Calculated properties

crystal  space group  method  avg. NN distance at the Zr site (6 neighbors) [Å]
Zr4CN2O  P2/m, no. 10  r2SCAN  2.312
Zr3GeO8  C2/m, no. 12  r2SCAN  2.100
Mg2ZrO4  C2/m, no. 12  r2SCAN  2.120
ZrNbCN  P2_1/m, no. 11  r2SCAN  2.296